First-principles data

[r²SCAN] Ir9Ta2Zr (space group P4/mmm): unscreened Drude plasma energy = 5.12 eV, minimum Drude plasma frequency over polarization directions = 4.78 eV, position of the lowest plasmon resonance = 14.17 eV, αs (opaque sample) = 43 %, T_vis of a 10 nm film = 15 %, width of the photon-energy range with hyperbolic dispersion = 0.00 eV
[r2SCAN+rVV10] SrPtBi (space group I41md): unscreened Drude plasma energy = 3.37 eV, minimum Drude plasma frequency over polarization directions = 3.08 eV, position of the lowest plasmon resonance = 11.49 eV, −ε1/ε2 at 633 nm = 0.24, αs (opaque sample) = 53 %, T_vis of a 10 nm film = 47 %
[r²SCAN] Al2Mn (space group Pnma): unscreened Drude plasma energy = 2.52 eV, minimum Drude plasma frequency over polarization directions = 2.26 eV, position of the lowest plasmon resonance = 17.34 eV, αs (opaque sample) = 43 %, T_vis of a 10 nm film = 19 %, width of the photon-energy range with hyperbolic dispersion = 0.00 eV
[r²SCAN] Zn2PdCa (space group Cmcm): unscreened Drude plasma energy = 5.10 eV, minimum Drude plasma frequency over polarization directions = 3.84 eV, position of the lowest plasmon resonance = 11.06 eV, −ε1/ε2 at 633 nm = 1.1, αs (opaque sample) = 27 %, T_vis of a 10 nm film = 33 %
[r2SCAN+rVV10] AuBa2S3 (space group Immm): unscreened Drude plasma energy = 2.93 eV, minimum Drude plasma frequency over polarization directions = 0.28 eV, position of the lowest plasmon resonance = 1.94 eV, interband absorption edge = 1.77 eV, spectral width of the transmission window above the plasmon = 0.00 eV, αs (opaque sample) = 69 %
[r2SCAN+rVV10] scandium monotelluride (ScTe) (space group P-6m2): unscreened Drude plasma energy = 2.28 eV, minimum Drude plasma frequency over polarization directions = 2.20 eV, position of the lowest plasmon resonance = 16.69 eV, interband absorption edge = 0.44 eV, αs (opaque sample) = 64 %, T_vis of a 10 nm film = 41 %
[r²SCAN] LaGeSi (space group I-4m2): unscreened Drude plasma energy = 4.79 eV, minimum Drude plasma frequency over polarization directions = 4.54 eV, position of the lowest plasmon resonance = 14.13 eV, −ε1/ε2 at 633 nm = 0.53, αs (opaque sample) = 37 %, T_vis of a 10 nm film = 31 %
[r²SCAN] Al7Ga6Y4 (space group Im-3m): unscreened Drude plasma energy = 4.25 eV, position of the lowest plasmon resonance = 14.49 eV, −ε1/ε2 at 633 nm = 0.50, αs (opaque sample) = 31 %, T_vis of a 10 nm film = 14 %, ⟨ε2^inter⟩ (800–2500 nm) = 55